C11H13BrO2Se [Cc, #9] / HSE06 / calculated Eg (direct) 3.84 eV / calculated band gap including spin-orbit coupling 3.78 eV